Simulation summary

| Formula | System | Theory | Remark | Infrared intensity (per cell, field normal to the surface) [km/mol] |
|---|---|---|---|---|
| (2×1) phase of H-covered Si(001) | band of the Ge-H stretch of GeH bonded to Ge and two Si (2 modes per cell) at the reacting site after the step H* + H* → H2(g) (with one atom from each of two neighbouring top atoms that aren't dimerised (GeH-H and GeH-H); each site atom also has an outer H), A<sub>cell</sub> = 2.4 nm² | rev-vdW-DF2 | not checked against measurements; the product may have lower forms | 50 |
| amorphous SiO<sub>2</sub> surface with 4.1 OH groups per nm² | band of the rock of CH2 bonded to C and N (mixed with the rock of CH3 bonded to C; the lower in wavenumber of 2 such; 3 modes per cell) at the reacting site after the step O-H* + Hf(NEtMe)4 → O-Hf(NEtMe)3* + HNEtMe, A<sub>cell</sub> = 1.5 nm² | r2SCAN+rVV10 | not checked against measurements; one small patch, and a learned potential made the glass; the product may have lower forms | 3.4 |